First-principles data

SG4 predicts that a two-dimensional crystal of SnTeS₄ (space group C2/m, monoclinic) (5-layer stack) has a m_e* of 0.39 mₑ.
PBEsol gives Cs₂HOCl (space group P2₁/m, monoclinic) a m_e* of 0.39 mₑ.
r2SCAN+D3(BJ) gives ScRuIn (space group I4mm, tetragonal) (remark: doubtful: the gap is so narrow that the bands may be inverted) a m_e* of 2.68 mₑ.
r2SCAN+D4 predicts that a two-dimensional crystal of BiSbSe₃ (space group Pmn2₁, orthorhombic) (1L) has a m_e* of 0.16 mₑ.
SOGGA predicts that a two-dimensional crystal of ZrTi₂Sn₂S₁₀ (space group C2/m, monoclinic) (1L) has a m_e* of 0.62 mₑ.
mTASK predicts that Mg₂Ge₂PSbAs₂ (space group C2, monoclinic) (remark: doubtful) has a m_e* of 0.37 mₑ.
r²SCAN gives ScInN₂ (space group Pmma, orthorhombic) a m_e* of 0.40 mₑ.
GAM predicts that ScGaAl8N10 (space group C2/m) (remark: doubtful) has a m_e* of 0.62 mₑ.
mBJ predicts that Ca3ZnTa4N4O8 (space group P-42m) (remark: doubtful) has a m_e* of 0.46 mₑ.
TPSS gives a two-dimensional crystal of ScSCl (space group Pmmn, orthorhombic) (3-layer stack) (remark: doubtful) a m_e* of 0.81 mₑ.
HSE06 gives Mg₄BeZnS₄Se₂ (space group Amm2, orthorhombic) a m_e* of 0.35 mₑ.
r²SCAN predicts that PdPt2Zn2O8 (space group C2) has a m_e* of 1.26 mₑ.
HSE06 predicts that LaHS₂ (space group P2₁/m, monoclinic) has a m_e* of 1.66 mₑ.
TASK predicts that ScInZnSe3 (space group P21/m) has a m_e* of 0.96 mₑ.
HSE12 gives Ba2MgAl2As4 (space group C2/m) a m_e* of 0.31 mₑ.
mBEEF predicts that NaAg₂Bi₃ZrS₈ (space group C2/m, monoclinic) (remark: doubtful) has a m_e* of 0.26 mₑ.